formula; space group; case; method; remark; result
w-aluminum nitride; -; Y–Mg defect pair (Y_Al–Mg_Al), charge +1, spin 1, about C1 symmetry, nucleus: Al with 4 N at 1.85 to 1.91 Å, 1.91 Å from the atom with the most spin; PBEsol on HSE06 geometries; the isotropic part lacks core polarization; "²⁷Al Fermi contact coupling A_iso -9.20 MHz; ²⁷Al dipolar hyperfine coupling b (A_∥ = a_iso + 2b) 0.71 MHz"
near-interface In dangling bond back-bonded to two As and two O atoms at Al2O3 on In-terminated InAs(001); -; 1.0 Å into the InAs from interface 1, the upper cation-terminated (001) face of InAs against Al2O3, total charge 0, reaction: In• + NH3 → In-NH2 + H; HISS; "one path at one site in one model; the released atom ends up bonded, not free; an end point may not be fully relaxed; may include a change elsewhere in the stack; not checked against measurements"; reverse reaction barrier 1.15 eV
hydroxylated α-Al2O3(0001) slab carrying 15.3 bridging OH groups per square nanometre; -; reaction O-H* + Zr(MeCp)2Me(OMe) → O-Zr(MeCp)2(OMe)* + CH4 (first ligand exchange), cell area 1.37 nm²; transition-state theory on r2SCAN+rVV10; "this method missed its lab check on barriers; a higher saddle may lie on the way; a lower path may exist; crowded by its periodic images"; "log_10 k(100 °C) for barrier crossing by the adsorbed reactant (k in s⁻¹) -7.8; log_10 k(200 °C) for barrier crossing by the adsorbed reactant (k in s⁻¹) -3.5; log_10 k(300 °C) for barrier crossing by the adsorbed reactant (k in s⁻¹) -0.6; log_10 k(400 °C) for barrier crossing by the adsorbed reactant (k in s⁻¹) 1.4"
otherwise H-saturated Ge(001)(2×1); -; "reaction AsH3(g) → AsH2* + H* (dissociative adsorption; AsH2 goes to the Ge atom and H to the Sn atom) at the two atoms of one dimer (bare Ge and bare Sn), 2.56 nm² supercell"; HSE06-D3(BJ)//r2SCAN+rVV10 with a ωB97M-V cluster correction; "r2SCAN+rVV10 missed its lab check on barriers; a lower path may exist"; "barrier height referenced to the adsorbed state 1.17 eV; transition-state energy relative to the separated reactants 0.30 eV; activation energy of the reverse reaction 1.98 eV"
TS of the gas-phase ligand exchange Si(OCH3)4 + SiH3N(CH3)2 → Si(N(CH3)2)(OCH3)3 + SiH3OCH3; -; step 1 of the 2-step path with 2S+1 = 1; ωB97X-D3(BJ); -; "Si-O bond distance (bond that forms during the reaction) 2.02 Å; Mayer bond order of the Si–O bond formed in the reaction 0.42"
In-Ga-Zn oxide (amorphous, 5:1:6 metal atomic ratio); -; "Zn atom (bonded to 4 O; to 5 O without the defect; 3.58 Å from the defect) at interstitial H (charge -1; as a hydroxyl; nearest metals Zn at 2.3 Å, In at 2.5 Å, Ga at 2.8 Å, In at 3.0 Å and Zn at 3.2 Å)"; r2SCAN meta-GGA; "such values missed their lab check; a learned potential made the glass; it may ionize in a larger cell; metals trap two of the electrons, and in HSE06 such forms are almost never as stable as charge +1; includes a lasting rearrangement of the glass; the sign means little, as η is near 1"; "C_Q (e²qQ/h) of ⁶⁷Zn 20.0 MHz; quadrupolar asymmetry 0.90"
inward diffusion of F at the Si/Ti-terminated TiSi(210) surface; -; axes b < c < a, 1.0 F atoms/nm², from its most stable site on the surface to that up to 2.15 Å deep; RPBE + harmonic transition-state theory on rescaled rev-vdW-DF2 geometries and vibrations; not checked against measurements; "log10 k (k in s⁻¹) at 200 °C -24.7; log10 k (k in s⁻¹) at 300 °C -18.3; log10 k (k in s⁻¹) at 400 °C -13.8"
one Mn atom adsorbed on the (0001) face of Ru whose fcc hollows are saturated with H; -; adsorbed without reacting with the surface; RPBE; "the same calculation in r2SCAN+rVV10 missed its lab check; rests on an intact structure that is metastable against reacting with the surface"; binding energy relative to the free atom (positive = bound) 2.04 eV
W(110) with an adatom; -; reaction W(CO)* → W(CO)(g) at the added W atom (originally bonded to 4 W), 1.77 nm² cell; r2SCAN+rVV10; "not checked against measurements; a state may be metastable"; desorption energy (E_des) of the etch product 8.24 eV
c-silicon; -; Te–Sb defect pair (Te_Si–Sb_Si), net magnetization 0 μB (q = +3), 1 μB (q = +2); HSE06 hybrid DFT; "the pair isn't bound at some charges; such values missed their lab check"; photoluminescence linewidth at 0 K for recombination of a conduction-band electron with the defect in charge state +3 0.10 eV
first intermediate on the reaction profile for In-P bond breaking in water with HF as the etchant (InP represented by the In(OH)2(H2O)-PH2 cluster); -; "2 further explicit waters, etchant at 1 mol/L, a path on which the metal first binds the new group; at this point: with the bond whole and no new group other than water on the metal"; ωB97M-V/SMD//B3LYP-D4; -; "Wiberg bond order between the central In and the leaving P 0.46; IAO partial charge of the central In 1.48 e; net atomic charge of the leaving P from IAO population analysis 0.20 e"
In-Ga-Zn oxide (amorphous, 2:1:1 metal atomic ratio); -; "In atom (with a share of the trapped electrons; neighbours O at 2.17, 2.18, 2.20, 2.37 and 2.37 Å; nearest metal In at 2.86 Å; 2.74 Å from the defect) at interstitial H (charge -1; as a hydroxyl; nearest metals Zn at 2.6 Å, Ga at 2.7 Å, In at 2.7 Å, In at 2.7 Å and Zn at 3.1 Å)"; r2SCAN meta-GGA; "not checked against measurements; a learned potential made the glass; it may ionize in a larger cell; metals trap two of the electrons, and in HSE06 such forms are almost never as stable as charge +1; without the cell's charged background, about 0.2 eV higher per unit of positive charge; with the core hole its sign may differ"; "In 1s binding energy shift without final-state effects, relative to the In average in the defect-free film 0.32 eV; initial-state In 1s core-level binding energy shift relative to the same atom in the defect-free structure 0.28 eV"
Si3H8* splitting into SiH3SiH2* and SiH3* on the (112) facet of tetragonal WSi2, Si-terminated, with 4.8 CH3 per nm² preadsorbed; -; supercell area of 1.24 nm²; RPBE//rev-vdW-DF2; "not checked against measurements; the layer rearranges into a higher form than its reference, and a lower one may exist"; energy change of the surface reaction, each species adsorbed on its own 1.79 eV
CH3C adsorbed on Al/Ru-terminated RuAl(110); -; supercell area of 1.01 nm²; rev-vdW-DF2; not checked against measurements; "ΔE_f per adsorbate at 1.0 nm^-2 vs. CH4(g) and H2(g), mean 0.97 eV; ΔE_f per adsorbate at 2.0 nm^-2 vs. CH4(g) and H2(g), mean 0.96 eV; ΔE_f per adsorbate at 3.9 nm^-2 vs. CH4(g) and H2(g), mean 1.05 eV; ΔE_f per adsorbate at 5.9 nm^-2 vs. CH4(g) and H2(g), mean 1.23 eV; ΔE_f per adsorbate at 6.9 nm^-2 vs. CH4(g) and H2(g), mean 1.30 eV; ΔE_f per adsorbate at 7.9 nm^-2 vs. CH4(g) and H2(g), mean 1.35 eV"
oxidation of the Ga–P bond in GaP (modeled as the cluster Ga(OH)2(H2O)-PH2) by H2O2 together with H3O⁺ in water; -; extra explicit H2O: 3, etchant: 1 M and preassociated, oxidation: multistep; ωB97M-V/C-PCM//B3LYP-D4; "this method missed its lab check; includes the metal's uptake of water; the metal may hold too few waters"; "Gibbs free energy of TS1 relative to the separated reactants (3 H transfers) at 25 °C 17.1 kJ/mol; first-intermediate Gibbs energy relative to separated reactants, bond unbroken and no new group apart from water on the metal at 25 °C -36.0 kJ/mol; G(TS2) − G(separated reactants) at 25 °C (TS2: Ga–O formation + 2 H transfers) 2.2 kJ/mol; Gibbs energy of the 2nd intermediate with respect to the infinitely separated reactants at 25 °C (bond retained, new group other than water coordinated to the metal) -47.2 kJ/mol"
zinc-blende indium phosphide; -; vacancy–O defect pair (V_In–O_P), charge -1, spin 1/2, about Cs symmetry, nucleus: P with 4 In at 2.56 to 2.58 Å, 4.06 Å from the atom with the most spin, mean of 2 alike; DD-PBE0 on HSE06 geometries; the isotropic part lacks core polarization; "isotropic hfcc a(³¹P) 27.4 MHz; ³¹P dipolar HFC A_dip (A∥ = A_iso + 2A_dip) 16.6 MHz"
quartz (silica); P3221, #154; Zr–Sn defect pair (Zr_Si–Sn_Si), charge +1, spin 1/2, about C1 symmetry, nucleus: Si with 4 O at 1.61 to 1.62 Å, 4.73 Å from the atom with the most spin; HSE06 hybrid DFT; the isotropic part lacks core polarization; "smallest-magnitude principal value of the ²⁹Si hyperfine tensor 0.50 MHz; ²⁹Si A-tensor principal component of second-largest magnitude 0.78 MHz; silicon-29 hyperfine interaction along the principal axis of strongest coupling 0.81 MHz"
Si3N4/GaN structure with polar interfaces; -; "N atom (bonded to 4 Ga at 1.92 to 1.97 Å; 3.2 Å from the defect's centre; 6.0 Å into the GaN from the interface at the N face (000-1) of GaN) at an N vacancy (charge +1; 6.0 Å into the GaN from the interface at the N face (000-1) of GaN) in a stack"; r2SCAN ΔSCF on HSE06 geometries; "atoms' shifts narrowly missed their lab check; one small model of the interface"; N 1s core-level shift relative to the same atom in the defect-free structure 0.41 eV
a-HfO2 (6.7 F/nm²); -; Al atom (bonded to 3 C, and to O of the surface) of intact adsorbed AlMe3, 0.84 nm⁻² coverage; PBEsol ΔSCF on r2SCAN+rVV10 geometries; "its lab check passed, but had no case like this; one small patch, and a learned potential made the glass; the surface is metastable, as it has a lower form; its calibration, in a metal, may not carry over"; Al 2p3/2 core ionization energy (relative to the vacuum level of the surface with no adsorbate, calibrated using one experimental peak) 78.16 eV
4H-SiC; P63mc; Sc on Si's site next to vanadium (V, which isn't a vacancy) on Si's site, 4H polytype, charge -1, spin 1/2, on the quasi-cubic site of Si and the quasi-cubic site of Si, about C1 symmetry, nucleus: Si with 4 C at 1.83 to 1.90 Å, 3.15 Å from the atom with the most spin; r2SCAN on HSE06 geometries; -; atomic spin population (Voronoi partitioning) 0.008 electrons
NiSi(010) (clean surface, Pnma indexing, b = shortest axis); -; "Cl atom (in Cl4W; bonded to W) of reacted WCl5 (split into Cl4W (on Ni and Si) and Cl (on Si)), 0.89 nm⁻² coverage"; r2SCAN ΔSCF on r2SCAN+rVV10 geometries; "not checked against measurements; the thin slab distorts; the surface is metastable, as it has a lower form; other products may be lower"; Cl 2p3/2 BE shift, initial-state part (adsorbate-free surface WF added, reference: Cl bonded to H in gas-phase HCl) -0.51 eV
gas-phase transition structure for abstraction by Cl from IrH(CO)4, forming Ir(CO)4 and HCl; -; on the doublet surface; ωB97X-D3(BJ); -; "bond-breaking Ir···H distance 1.68 Å; Mayer bond index of the breaking Ir···H bond 0.53; Cl-H distance (forming bond) 1.82 Å; Mayer bond order (MBO) of the Cl–H bond being formed 0.29"
clean Cu2O(111) surface; -; C atom (bonded to 2 H, C and S) of intact adsorbed EtSH, 0.81 nm⁻² coverage; r2SCAN ΔSCF on r2SCAN+rVV10 geometries; "not checked against measurements; another termination may be more stable; the surface is metastable, as it has a lower form"; initial-state part of the C 1s shift (relative to C bonded to 2 H, C and S in gaseous EtSH) 1.29 eV
β-Si3N4(0001) with surface densities of 6.0 nm⁻² for NH2 and 6.0 nm⁻² for NH; -; "band of the Si-N stretch of NH bonded to Hf and Si (mixed with the twist of NH2 bonded to Hf and Si; one mode per cell) at the reacting site after the step N-H* + N-Hf(NH2)3* → (N)2Hf(NH2)2* + NH3 (earlier: HfCl4 binds at N-H and loses Cl as HCl, then NH3 replaces the grafted group's Cl with NH2, releasing HCl (three times)), 1.5 nm² surface cell"; rev-vdW-DF2; "such values missed their lab check in r2SCAN+rVV10; the product may have lower forms"; ν̃_harm 865 cm-1
rock salt ZnO with Sn on 4.17% of the cation sites and compensating vacancies on 4.17% of the cation sites; -; stress-free, one quasi-random Zn44Sn2O48 cell; r2SCAN meta-GGA; not checked against measurements; lattice constant a 4.281 Å
GaSe multilayer (N = 4) with stacking sequence (AbbA)(BaaB)(AccA)(CaaC); -; stacking listed bottom to top, anions in uppercase; HSE06 on r2SCAN+rVV10 geometries; not checked against measurements; "layer-resolved CBM weight (layer 1, numbered bottom to top) 20 %; layer-resolved CBM weight (layer 2, numbered bottom to top) 32 %; layer-resolved CBM weight (layer 3, numbered bottom to top) 30 %; layer-resolved CBM weight (layer 4, numbered bottom to top) 18 %"
a shorted capacitor of polar (Pca21) Hf0.5Zr0.5O2 (001) between Ti-ended TiN(111) electrodes; -; 8 cation planes thick, ordered alloy, rock-salt TiN strained to fit the film, abrupt single-domain model, polarization counted from cubic fluorite, with Ta in place of the metal of the electrode's first plane at its top interface, at the bottom electrode; r2SCAN+rVV10; "this method missed its lab check; includes any change in the interface's bonding"; "ferroelectric modulation of the electron barrier height (polarisation away from minus towards the electrode) 0.56 eV; effective screening length of the metal–ferroelectric interface 0.047 Å"
gaseous SnMe2Et; -; name: ethyldimethyltin; binary-encounter-Bethe (BEB) theory on G0W0 levels//ωB97X-D3(BJ); not checked against measurements; "total electron ionization cross section at 50 eV 17.2 Å²; total electron ionization cross section at 70 eV 17.6 Å²; total electron ionization cross section at 100 eV 16.6 Å²; total electron ionization cross section at 200 eV 12.6 Å²; total electron ionization cross section at 500 eV 7.15 Å²; total electron ionization cross section at 1000 eV 4.27 Å²"
amorphous In-Ga-Zn oxide (In:Ga:Zn = 3:2:1); -; "Zn atom (bonded to 4 O; 3.09 Å from the defect) at an O vacancy (charge +2; the missing O was bonded to 1 In, 2 Ga and 1 Zn; nearest metals In at 2.3 Å, Ga at 2.3 Å, Ga at 2.4 Å, Zn at 2.9 Å and Ga at 3.0 Å)"; r2SCAN meta-GGA; "such values missed their lab check; a learned potential made the glass"; "C_Q (e²qQ/h) of ⁶⁷Zn 35.5 MHz; quadrupolar asymmetry 0.57"
the transition state for diffusion of O into the Si-terminated IrSi(011) surface; -; axes b < a < c, the most weakly bound atom of an adsorbed layer of 10.2 O atoms/nm² (8 per cell), with the others left on the surface, between its most stable site on the surface and that up to 2.15 Å deep; rev-vdW-DF2; "the layer reconstructs the surface, and other reconstructions may be lower; a whole plane shifted sideways, so it may depend on the slab's size; the highest saddle may be that of a move along the surface; the saddle leads to a state with a displaced host atom"; "height of O relative to the top atomic plane of the clean surface 1.40 Å; shortest O–Si distance 1.68 Å; distance from O to its nearest O neighbor in the adlayer 2.43 Å; O Bader charge -1.32 e"
cubic trinickel silicide (Ni3Si); Pm-3m, #221; vacancy-assisted Cu migration, substitutional on the Ni site, paired with a Ni vacancy, chemical potentials limited by the elemental phases or spontaneous vacancy formation, competing compounds neglected; PBEsol on r2SCAN geometries; "the same calculation in r2SCAN missed its lab check; an upper bound; diffusion in real samples may be far faster"; "activation energy of diffusion with equilibrium vacancies, Ni-rich 2.74 eV; activation energy of diffusion with equilibrium vacancies, Si-rich 2.03 eV"
16-formula-unit rock-salt MgO supercell with 2 Sc_Mg and 1 V_Mg; -; lowest arrangement found, stress-free, space group Fmm2, pseudocubic axes a ≤ b ≤ c, single domain at 0 K and fixed strain; DFT-LDA; "the same calculation in r2SCAN+rVV10 missed its lab check; r2SCAN+rVV10 misses the rise in permittivity seen in real (Be,Mg)O films"; "directionally averaged static relative permittivity ε_r 11.3; static dielectric constant along a 11.1; static relative permittivity along the b axis 11.1; static dielectric constant along c 11.6"